A neutral Al vacancy (site 2 of 3) in Ba7Al10 (R-3m) (34-atom cell) was studied in r2SCAN, where its near-Fermi-level density of states (DOS, window half-width ≈ 0.4 eV) equals 0.504 states/eV per atom.